DFT results

orthorhombic NdMnB4(210) slab in Pbam by DFT (r2SCAN) => surface energy 2.5 J/m²
Rb5AlO4 in Pnma, temperature: 300 by DFT (r2SCAN) => lattice thermal conductivity along c at 300 K by the Boltzmann equation in r2SCAN 0.65 W/(m K)